DFT results

compound	space group	case	theory	¹⁴N isotropic hyperfine coupling constant [MHz]	axial part b of the ¹⁴N hyperfine interaction (A∥ = a_iso + 2b) [MHz]	quadrupolar coupling constant CQ for nitrogen-14 [MHz]	Voronoi spin population of the atom [electrons]
β-Si3N4	P63/m	Mn on Si's site, charge -1, spin 2, about Cs symmetry, nucleus: N with 2 Si at 1.67 Å and 1 Mn at 1.93 Å, 1.93 Å from the atom with the most spin, mean of 2 alike	PBEsol on HSE06 geometries	1.87	0.78	0.83	0.107